Computed values

* Ca2In3Sn in Cm, #8: r2SCAN mean Ca-site bond distance (CN = 16) 3.678 Å
* Ca2Zn3Al in Cm, #8: r2SCAN mean Ca-site bond distance (CN = 16) 3.358 Å